Task: estimate the optB88-vdW//r²SCAN+rVV10 result for the reaction HfCp(NMe2)3 → C11H22HfN3* + H* (by C-H scission; HfCp(NMe2)3 = (cyclopentadienyl)tris(dimethylamido)hafnium) at a full inhibitor layer of butanoic acid (bound by nPrCOOH → C4H7O2* + ½ H2; 6.1 per nm²), less one molecule per cell, on bare Cu(111) (1.48 nm² cell) (remark: not checked against measurements; a higher saddle may lie on the way; an unconfirmed saddle; the inhibitors move aside, over an unknown barrier).
Answer: ETS relative to the separated reactants 2.15 eV, activation barrier from the adsorbed state 2.98 eV and TS energy on the inhibited surface relative to that on the uninhibited surface, each at its best site 2.68 eV

Q: What does optB88-vdW//r²SCAN+rVV10 give for the reaction [C4H9S]* + Ru(tmm)(CO)3 → [C4H9S]Ru(tmm)(CO)2* + CO (Ru(tmm)(CO)3 = tricarbonyl(trimethylenemethane)ruthenium) at a full inhibitor layer of butanethiol (bound by BuSH + F* → C4H9S* + HF; 4.2 per nm²), less one molecule per cell, on amorphous HfO2 with 6.7 × 10¹⁴ F atoms/cm² (1.19 nm² supercell) (remark: not checked against measurements; an unconfirmed saddle; one patch of a glass that a learned potential made; the slab has a lower form)?
A: The ETS relative to the separated reactants is 0.93 eV and the activation barrier from the adsorbed state is 1.88 eV.

Task: estimate the r²SCAN+rVV10 result for the reaction [C6H5N]H* + SiH3(NSi2H6) → [C6H5N]SiH3* + disilazane at a full inhibitor layer of aniline (bound by aniline → C6H6N* + ½ H2; 2.7 per nm²) on bare W(110) surface (1.48 nm² supercell) (remark: not checked against measurements; from a constrained structure, not a true saddle).
Answer: ETS relative to the separated reactants -0.37 eV and activation barrier from the adsorbed state 0.28 eV